DFT results

r²SCAN+rVV10 predicts that the TiVAl2 (110) surface (space group No. 123) (t_film = 3.8 Å) has a work function of 4.13 eV.
DFT (r2SCAN) predicts that the Zr6N2O (001) surface (space group No. 58) (t_film = 4.9 Å) has a work function of 3.18 eV.
hybrid DFT (HSE06) predicts that the (010) surface of In4Bi (space group C2/m) (4.7 Å film) (remark: doubtful) has a work function of 4.34 eV.
DFT (PBEsol) predicts that the Zr2N (001) surface (space group No. 141) (t_film = 11.9 Å) has a work function of 3.26 eV.
DFT (r2SCAN) gives the YFe4Si2 (100) surface (space group No. 136) (t_film = 3.5 Å) (remark: doubtful) a work function of 4.56 eV.
DFT (r2SCAN) predicts that the Ag4Cu (110) surface (space group No. 47) (t_film = 6.8 Å) has a work function of 4.47 eV.
DFT (PBEsol) predicts that the TaMoO4 (110) surface (space group No. 109) (t_film = 7.3 Å) has a work function of 4.98 eV.
HSE12s predicts that a (001) thin film of ZrTi3Nb3 (ca. 15 Å thick, in the ordered crystal's own setting) has a work function of 3.22 eV.
hybrid DFT (HSE06) gives the V2MoPd (110) surface (space group No. 123) (t_film = 6.5 Å) a work function of 4.48 eV.
DFT (PBEsol) gives a (110) film of Nb4VC5 (about 9 Å thick ({321} on the underlying cubic axes), with Mo for the outermost Nb) a work function of 4.04 eV.
DFT (PBEsol) gives the (101) surface of PdSe (space group P42/mmc) (6.3 Å film) (remark: doubtful: this method may have relaxed the cell to another structure than the given one) a work function of 4.97 eV.
vdW-DF-C09 gives the Y2ZnAl (110) surface (space group No. 225) (t_film = 10.0 Å) a work function of 3.05 eV.
hybrid DFT (HSE06) predicts that a (110) thin film of Ti3Co2Cu (~8 Å thick, outermost Co replaced by Ru) has a work function of 4.40 eV.
WC predicts that the CaZn2Sn2 (100) surface (space group No. 139) (t_film = 6.7 Å) has a work function of 3.90 eV.
r²SCAN+SOC predicts that the WC-type RuB (11-20) surface (t_film = 9.9 Å) has a work function of 4.32 eV.
hybrid DFT (HSE06) gives the FePd3 (11-20) surface (space group No. 166) (t_film = 4.1 Å) (remark: doubtful: the cells may be in different spin or electronic states, so their differences needn't come from the stated change) a work function of 4.32 eV.